First-principles data

When Co2AuSe4 (I41/amd) is calculated with MS1, the mean density of states in a window of roughly ±0.4 eV centred on EF is 0.353 states/eV per atom.
We ran rVV10 on a neutral S-on-Se antisite (site 5 of 6) in TaSn3S2Se6 (P3m1) (36-atom cell) and found that its mean density of states in a window of roughly ±0.4 eV centred on EF is 0.263 states/eV per atom.
When v_Pt^{0} (next to 12 Pt) in Pt7 Sn1 (#225) (32-atom cell) is calculated with DFT (r2SCAN), the mean density of states in a window of roughly ±0.4 eV centred on EF is 0.969 states/eV per atom.
We ran DFT (r2SCAN) on Pd substituting for Ir in IrCoNi2Al4 (R-3m) (1 in 4) and found that its mean density of states in a window of roughly ±0.4 eV centred on EF is 0.363 states/eV per atom, its spin polarization near the Fermi level is -17.68 % and its largest atomic spin magnetic moment is 1.278 Bohr magnetons.
We ran DFT (r2SCAN) on Zr2CN (P3m1) and found that its mean density of states in a window of roughly ±0.4 eV centred on EF is 0.242 states/eV per atom.
When Ag2 Ca3 Zn1 (#123) is calculated with r2SCAN+D3(BJ)-ATM, the mean density of states in a window of roughly ±0.4 eV centred on EF is 0.655 states/eV per atom.
We ran DFT (r2SCAN) on Ta_Nb^{0} (site 1 of 2) in C3 Nb2 Ta3 Ti1 (#156) (36-atom cell) and found that its mean density of states in a window of roughly ±0.4 eV centred on EF is 0.449 states/eV per atom.
We ran r2SCAN+rVV10 on v_Zn^{0} in La2 Mn1 N1 Zn1 (#123) (30-atom cell) and found that its mean density of states in a window of roughly ±0.4 eV centred on EF is 0.607 states/eV per atom, its total spin magnetic moment of the cell is 0.000 Bohr magnetons and its largest atomic spin magnetic moment is 3.134 Bohr magnetons.
We ran DFT (r2SCAN) on B1 Mo1 W1 (#127) and found that its mean density of states in a window of roughly ±0.4 eV centred on EF is 0.548 states/eV per atom.
We ran r2SCAN+SOC on v_N^{0} (4-fold site) in Hf2 N3 Sr1 (#71) (30-atom cell) and found that its mean density of states in a window of roughly ±0.4 eV centred on EF is 0.294 states/eV per atom.
We ran DFT-PBEsol on v_Sr^{0} in Li1 O6 Ru1 Sr2 (#225) (40-atom cell) and found that its mean density of states in a window of roughly ±0.4 eV centred on EF is 0.397 states/eV per atom.
We ran optB86b-vdW on Ga_Sn in Au2 Pd1 Sn3 (#167) (16.7% Ga) and found that its mean density of states in a window of roughly ±0.4 eV centred on EF is 0.378 states/eV per atom.
We ran r2SCAN+D3(BJ) on C15 LaAl2 and found that its mean density of states in a window of roughly ±0.4 eV centred on EF is 0.554 states/eV per atom.
When Ti_In^{0} in In1 N2 Ti3 (#194) (48-atom cell) is calculated with DFT (r2SCAN), the mean density of states in a window of roughly ±0.4 eV centred on EF is 0.528 states/eV per atom.
We ran DFT (r2SCAN) on Mg4 Rh5 Sc1 (#123) and found that its mean density of states in a window of roughly ±0.4 eV centred on EF is 0.489 states/eV per atom.
When S substituting for Se (site 3 of 7) in Nb2W2Se7Te (P1) (1 in 14) is calculated with HSE06+D3(BJ) (remark: doubtful: the cells may differ in a second way, such as a distortion that only some of them made, so their differences needn't come from the stated change), the mean density of states in a window of roughly ±0.4 eV centred on EF is 0.259 states/eV per atom.